Computed values

compound; space group; theory; enthalpy of mixing ΔH_mix from the R3m end members InGa4Sb5 and InAl4Sb5 [meV/atom]
In2Al5Ga3Sb10; Pm; DFT (LDA); 2.359